First-principles data

* monoclinic copper uranate (CuUO4) (P2_1/c, #14): r2SCAN+U maximum local magnetic moment 0.64 Bohr magnetons, Js 0.00 T, energy advantage of parallel spin alignment over the best alternative arrangement -6 meV per magnetic atom